DFT results

## Mn2NiAl [P4/mmm]
r2SCAN+rVV10 results
computed band-gap energy: 0.00 eV

## Mn3NiAgO8 [#166]
r2SCAN+U results
magnetic moment: 0.77 Bohr magnetons per atom

## C2H2Cl2 [P21/c]
rev-vdW-DF2 results
density ρ: 1.67 g/cm3
energy relative to competing phases: 302 meV/atom

## Cd2TbLi7 [#123]
DFT-r2SCAN results
enthalpy of formation: -0.12 eV atom⁻¹

## Co2TeO6 [#136], element: Co
r2SCAN+U+V (U and V by linear response) results
largest magnetic moment on any atom calculated with r2SCAN+U+V: 0.00 μB

## MnFeF5 [C2/m]
r2SCAN+U results
magnetic moment: 0.00 Bohr magnetons per atom

## LaO2H [#4]
r2SCAN+D4 results
density ρ: 5.43 g/cm3
energy relative to competing phases: -28 meV/atom
expt.: LaO2H (monoclinic, P21/m): density = 5360 kg/m³

## TiCu2Rb2S4 [#132]
DFT-r2SCAN results
magnetic moment: 0.00 Bohr magnetons per atom

## BiYPoSe2 [#186]
optB86b-vdW results
enthalpy of formation: -1.06 eV atom⁻¹

## Yb7Ce2O10 [#10]
r2SCAN+U results
remark: the magnetic order is undecided
largest atomic magnetic moment: 0.93 μB
saturation magnetization: 0.07 T
magnitude of the spin polarization at the Fermi level: 74 %
E(lowest non-FM order) − E(FM): 3 meV per magnetic atom

## perovskite NiKF3 [#221], bands: r2scan
constrained RPA (on r2SCAN's bands without spin) results
U_cRPA (frontier d bands): 8.8 eV
cRPA Hund's coupling J for the frontier d bands: 0.79 eV
U/W (cRPA, frontier d bands): 4.52
energy cost of moving an electron between two ions divided by the hopping broadening of its orbitals: 4.27

## K2GeTeO6 [#163]
r2SCAN+rVV10 results
cell volume per atom: 14.0 Å³/atom